Simulation summary

Calculations on an isolated Os solute atom in Ti4AlC3 (P63/mmc) with r²SCAN yield a heat of solution of Os of 0.33 eV, a heat of solution of Os at saturation of 1.68 eV and a change of volume by one atom of Os of -5.8 Å³.